DFT results

crystal & space group & system & method & remark & result \\
\hline
Cr3Si-type OsMo$_3$ & - & relaxed using the r2SCAN functional & r2SCAN + SOC + Boltzmann transport with a constant mean free path & the same calculation in r2SCAN missed its lab check; the mean Hall coefficient's sign depends on the scattering that is assumed & apparent carrier concentration from the magnitude of the mean Hall coefficient at 295 K 33.3 ×10²² cm⁻³; Hall mobility per nm of mean free path at 295 K 0.203 cm²/(V s) \\
hydrogenated amorphous silicon, with 10% H (modelled as H12Si108) & - & one NH3 molecule, at one cell's lowest site, centred 2.73 Å from the nearest atom of the undisturbed glass, closest contact H to H 1.85 Å, at rest & r2SCAN+rVV10 & a learned potential made the glass; bonds of the glass change & ω$_{harm}$ of the guest (7th highest mode, fixed host) 780 cm^-1; ω$_{harm}$ of the guest (8th highest mode, fixed host) 760 cm^-1; ω$_{harm}$ of the guest (9th highest mode, fixed host) 400 cm^-1; ω$_{harm}$ of the guest (10th highest mode, fixed host) 210 cm^-1; ω$_{harm}$ of the guest (11th highest mode, fixed host) 180 cm^-1; ω$_{harm}$ of the guest (12th highest mode, fixed host) 170 cm^-1 \\
6.25 cat.% Mo-doped tetragonal ZrO$_2$ (P42/nmc) with compensating vacancies on 3.12% of cation sites & - & σ = 0, single SQS configuration, Zr$_{29}$Mo$_2$O$_{64}$ & DFT-LDA & not checked against measurements & direction-averaged optical permittivity 5.69 \\
Mo segregated at the Σ3 (111)[1-10] symmetric tilt grain boundary in fcc Cu & - & 1 solute atom per 0.66 nm² & RPBE & the same calculation in r2SCAN missed its lab check & solute segregation energy to the lowest-energy site from a substitutional site in bulk Cu (negative if bound) -0.03 eV \\
IrO(CH$_2$CHCHCH$_2$) on Ir(111) & - & - & rev-vdW-DF2 & - & shortest Ir(adsorbate)–Ir(surface) bond length 2.45 Å; d(C_ads–Ir_surf), shortest 2.12 Å; d(O_ads–Ir_surf), shortest 2.07 Å; d_Ir–C of the adsorbed species 2.05 Å; longest C-C bond length in the adsorbate 1.49 Å; d_Ir–O of the adsorbed species 1.82 Å \\
TiN(001)/m-ZrO$_2$(010)/TiN(001) stack with 5.5 extra O atoms per nm² & - & added Al atom (bonded to 6 O at 1.82 to 2.08 Å; 2.0 Å into the monoclinic ZrO2(010) from the electrode's outer plane) at Al on N's site (2.0 Å into the monoclinic ZrO2(010) from the electrode's outer plane) in a stack & r2SCAN meta-GGA & one small model of the interface; includes a wider rearrangement of the stack; atoms move off their sites & Al Bader charge (ground state) 2.59 e; number of electrons gained by the core-ionized atom in bands within ~1 eV of E$_F$ 0.01 \\
amorphous In-Ga-Zn oxide (In:Ga:Zn = 1:4:1) & - & In atom (bonded to 5 O; 3.34 Å from the defect) at an O vacancy (charge +2; the missing O was bonded to 1 In and 2 Ga; nearest metals In at 2.2 Å, Ga at 2.7 Å, Ga at 2.8 Å, In at 3.3 Å and Ga at 3.5 Å) & LAK on r2SCAN geometries & such values missed their lab check, which had only other elements; a learned potential made the glass & C_Q(¹¹⁵In) -190 MHz \\
layered hexagonal GaN co-doped with 16.7 cat% Ca and 16.7 cat% Ti, held flat & - & σ = 0, single SQS configuration, Ga$_{32}$Ca$_8$Ti$_8$N$_{48}$ & DFT-LDA & not checked against measurements & a-axis lattice constant 3.423 Å; cell length c 4.546 Å \\
gaseous V(O)H2⁻ & - & triplet, anion of: dihydridooxovanadium & ωB97X-D3(BJ) & - & distance between the vanadium and oxygen atoms 1.607 Å; distance from central V to ligand H 1.788 Å; H-V-H bond angle 122 °; angle between the V–H and V–O bonds 119 ° \\
F occupying the oxygen site in amorphous 1:3:2 In-Ga-Zn oxide & - & O site, pre-defect bonds 1.86/1.89 Å to Ga and 2.19 Å to In, E$_F$ = E$_C$, vs. ½F$_2$ and ½O$_2$ & HSE06 (relaxed in HSE06) & a learned potential made the glass; not checked against measurements; one site in one model & formation energy of the defect in the +1 charge state -0.19 eV \\
clean (0001) surface of ruthenium & - & surface Ru atom (bonded to 9 Ru, and to W of the adsorbate; 0.1 Å above the adsorbate-free surface's top heavy atom) beside the adsorbed product of the step WCl5 → WCl4* + Cl*, 0.99 nm⁻² coverage & r2SCAN on r2SCAN+rVV10 geometries & the product may have lower forms & Ru Bader charge (ground state) -0.18 e; Bader charge on core-ionised Ru, counting the hole's positive charge -0.48 e \\
4H-SiC & #186 & B$_{\mathrm{Si}}$-O$_{\mathrm{i}}$, 4H polytype, charge 0, spin 1/2, on the hexagonal site of Si, about C1 symmetry, nucleus: C with 3 Si at 1.82 to 1.86 Å, with the most spin & r2SCAN on HSE06 geometries & - & Voronoi spin population of the atom 0.678 electrons \\